First-principles data

formula & symmetry & functional & result \\
\hline
VReSe3Te & Pm & r2SCAN+D3(BJ) & shortest center-to-vertex distance in the Se coordination polyhedron 2.432 Å; maximum first-shell bond length around selenium 2.624 Å \\
SbSe$_2$ & C2/m & HSE06+D3 & shortest center-to-vertex distance in the Se coordination polyhedron 2.352 Å \\